Computed values

## Nb3MoAs6 [Cm]
PBEsol results
density of states within about 0.4 eV of the Fermi level: 0.415 states/eV per atom
energy of mixing from Mo2As3 and Nb2As3 in the C2/m structure: -11.94 meV/atom

## BaPt3Cu2 [P6/mmm], Rb_Ba, sublattice concentration 1/6
r2SCAN+SOC results
density of states within about 0.4 eV of the Fermi level: 0.542 states/eV per atom

## Ti2MoAl, thin (110)-oriented layer, approximately 14 Å thick, with Nb on the outermost Ti sites
r²SCAN results
work function: 4.90 eV

## β-Pt2Si, Al_Pt (11-fold site), 8.33% Al doping
PBEsol results
lattice constant c: 3.302 Å
mean distance from the doped site to its 11 nearest neighbours: 2.726 Å
change in volume per atom: 0.681 %

## YZn3, (001) film, about 10 Å thick
PBEsol results
lattice constant a: 4.309 Å
lattice constant b: 6.566 Å
mean distance to the nearest neighbour: 2.603 Å
height between the outermost atoms: 8.004 Å

## Hf2Zr4Nb2CN7 [C2/m], dopants close together
HISS results
density of states within about 0.4 eV of the Fermi level: 0.290 states/eV per atom

## NbW3 [Fm-3m], (110) surface, 9.0 Å film
PBEsol results
surface energy: 3.32 J/m²

## Ga2TaSbO8 [Cmmm]
HSE06 results
calculated widest gap near the Fermi level: 3.423 eV
calculated gap between filled and empty levels: 3.423 eV

## AlAs [P4_2/mnm], Se_As, sublattice concentration 1/16
PBEsol results
substitution energy: 0.39 eV

## LaNi3Cu2 [P6/mmm], neutral La vacancy, 36-atom cell
HSE06 results
density of states within about 0.4 eV of the Fermi level: 0.363 states/eV per atom

## ordered BaAl0.5Ga1.5O4 [P3]
WC results
remark: doubtful: it includes the strain energy of another functional's geometry
energy of mixing from BaAl2O4 and BaGa2O4 in the P6322 structure: 2.746 meV/atom

## Sn3Si5C3Ge5 [Pm], Bi substituting for Ge (site 1 of 5), 1 in 10
r2SCAN+SOC results
density of states within about 0.4 eV of the Fermi level: 0.136 states/eV per atom

## WMoTe4 [Cmm2], sheet, 1 layer
MS1 results
mean electron effective mass: 0.37 electron masses

## Co2PdNi [P-6m2], (11-20)-oriented surface, film 6.4 angstroms in thickness
r²SCAN results
density of states within about 0.2 eV of the Fermi level: 0.837 states/eV per atom
spin polarisation near the Fermi level: -60.73 %
largest spin moment on one atom: 2.189 μB

## La3NPBi [P21/m], neutral P vacancy, 24-atom cell, from the pure elements
LDA results
remark: doubtful: it includes the strain energy of another functional's geometry
formation energy: 3.72 eV

## BiTlF6 [R-3], Sn_Bi, sublattice concentration 1/4
PET-OMat-S+D3(BJ) (machine-learned potential) results
substitution energy: -0.72 eV

## Ta2Ge [Pnma], (100) surface, 10.2 Å film
PBEsol results
work function: 3.76 eV

## PtCoGe [P3m1], neutral V_Co (4-fold site), supercell of 36 atoms
PBEsol results
mean outward shift of the defect site's first shell of neighbours: -0.118 Å
largest shift of a host atom: 0.327 Å

## CoHfF6 [R-3], neutral O_i, 32-atom simulation cell, with respect to the elemental phases
PBEsol results
remark: doubtful
formation energy: 0.44 eV

## TaSn3S8 [P-3m1], neutral S vacancy (site 1 of 4), 36-atom cell
SG4 results
density of states within about 0.4 eV of the Fermi level: 0.179 states/eV per atom

## BaRh3Zn2 [P6/mmm]
r²SCAN results
lattice constant a: 5.628 Å
lattice constant c: 3.953 Å
density: 8.833 g/cm³
mean distance to the nearest neighbour: 2.674 Å
mean distance from Ba to its 18 nearest neighbours: 3.376 Å

## CoAsS [Pca21]
PBEsol+DMFT results
calculated band gap: 0.91 eV
observed: band gap = 0.6 eV (cobaltite, 298 K)

## sodalite-type Ca4Al6O13
mBJ results
calculated widest gap near the Fermi level: 6.527 eV
calculated gap between filled and empty levels: 6.527 eV

## TiSn3S4Te4 [C2]
HISS results
density of states within about 0.4 eV of the Fermi level: 0.220 states/eV per atom

## Zr [Fm-3m], (110) surface, 11.0 Å film
LDA results
remark: doubtful: it includes the strain energy of another functional's geometry
surface energy: 1.88 J/m²
observed: Zr (α (hcp), P63/mmc): mean surface energy = 1.9 J/m²

## Sc2HfIn3 [P4/mmm], neutral Hf_In (next to 4 Hf, 4 In and 4 Sc), 24-atom simulation cell, with respect to the elemental phases
r2SCAN+SOC results
remark: doubtful: it includes the strain energy of another functional's geometry
formation energy: 0.87 eV

## Ti2Ta2NbRu5 [P4/mmm]
r²SCAN results
volume: 15.3 Å³ per atom

## Bi3Se4 [R-3m], I substituting for Se (6-fold site), 1 in 16
optB88-vdW results
density of states within about 0.4 eV of the Fermi level: 0.424 states/eV per atom

## Zr2Ir6B [Fm-3m], (111)-oriented surface, film 18.6 angstroms in thickness
PBEsol results
work function: 5.25 eV

## SrFe2P4 [I4/mmm], Zn_Fe, sublattice concentration 1/8
r²SCAN results
density of states within about 0.4 eV of the Fermi level: 0.400 states/eV per atom
spin polarisation near the Fermi level: -9.08 %
net spin moment of the cell: 8.154 μB
largest spin moment on one atom: 1.512 μB

## VNi [P4/mmm]
optB86b-vdW results
density of states within about 0.2 eV of the Fermi level: 0.924 states/eV per atom
mean Fermi velocity: 3.649 10⁵ m/s

## SrI2 [R-3m], sheet, 1 layer
HSE06+D3 results
ionization potential: 7.60 eV